Within r²SCAN, an In atom (bonded to 6 O; to 5 O without the defect; 2.69 Å from the defect) at interstitial H (charge +1; as a hydroxyl; nearest metals Ga at 2.5 Å, Ga at 2.6 Å, In at 2.6 Å, In at 2.7 Å and In at 2.7 Å) in a-InGaZnO4 cooled at a rate of 3 × 10¹² K/s (remark: such values missed their lab check, which had only other elements; a learned potential made the glass; the sign means little, as η is near 1) is found to have a quadrupole coupling C_Q of ¹¹⁵In of -286 MHz and a field-gradient asymmetry η of 0.97.